Simulation summary

Calculations on an In atom (bonded to 5 O; 3.94 Å from the defect) at interstitial H (charge +1; as a hydroxyl; nearest metals Ga at 2.4 Å, Zn at 2.4 Å, In at 3.1 Å, Ga at 3.3 Å and Ga at 3.3 Å) in low-density amorphous InGaZnO4 (5.24 g/cm³) with HSE06 on r²SCAN geometries (remark: such values missed their lab check, which had only other elements; a learned potential made the glass) yield a ¹¹⁵In NQCC (C_Q) of 387 MHz.